compound & symmetry & system & functional & result \\
\hline
Ge$_2$Ni$_2$PdV & P4mm, tetragonal & - & SevenNet-0 (machine-learned potential) & formation energy -0.36 eV/atom \\
C$_3$HfTi$_2$ & P3m1, trigonal & - & WC & formation energy -0.21 eV/atom \\
ordered Sc$_{0.875}$Ga$_{0.125}$N & Cmmm, orthorhombic & - & PET-OMat-S (machine-learned potential) & volume 11.4 Å³/atom \\
ordered Sr$_{0.5}$Ca$_{0.5}$Ir$_2$Ge$_2$ & Cmmm, orthorhombic & - & optB88-vdW & density of states within about 0.2 eV of the Fermi level 0.279 states/eV per atom \\
Pb$_3$S$_4$Sr & Cmmm, orthorhombic & - & PET-OMat-S (machine-learned potential) & formation energy -0.95 eV/atom \\
GaAl3N3As & Pm & -0.8% uniaxial strain along [100] & r²SCAN+D4 & density of states within about 0.2 eV of the Fermi level 0.041 states/eV per atom; energy relative to the unstrained cell 0.702 meV/atom; uniaxial stress, positive in tension -2.062 GPa \\
Ir2NiGa & P4/mmm & - & hybrid DFT (HSE06) & elastic Debye temperature 364.0 K \\
YPd & Cmcm & - & PET-OMAD-S (machine-learned potential) & volume 21.5 Å³/atom \\